Task: estimate the RPBE result for Heusler Ni₂ZrAl (remark: not checked against measurements; the lattice has imaginary phonons at 295 K in one or more functionals).
Answer: electron-phonon coupling constant λ 1.05, λ_tr 1.03 and logarithmically averaged phonon energy ħω_log 6.70 meV

Task: estimate the DFT-r2SCAN result for Cu2TiAl [Fm-3m] (remark: not checked against measurements).
Answer: electron-phonon coupling constant λ 0.283, λ_tr 0.332 and logarithmically averaged phonon energy ħω_log 16.8 meV

Q: What does DFT-PBEsol give for hexagonal WRh₃ intermetallic [#194] (remark: not checked against measurements)?
A: The electron-phonon coupling constant λ is 0.372, the electron–phonon transport coupling parameter λ_tr for current along a is 0.359, the transport electron-phonon coupling strength λ_tr for current along c is 0.371 and the logarithmically averaged phonon energy ħω_log is 21.6 meV.

Task: estimate the RPBE result for orthorhombic scandium germanide ScGe₂ [#63] (remark: not checked against measurements).
Answer: electron-phonon coupling constant λ 0.483, electron–phonon transport coupling parameter λ_tr for current along a 0.527, transport electron-phonon coupling constant λ_tr along b 0.493, transport electron-phonon coupling strength λ_tr for current along c 0.503 and logarithmically averaged phonon energy ħω_log 15.6 meV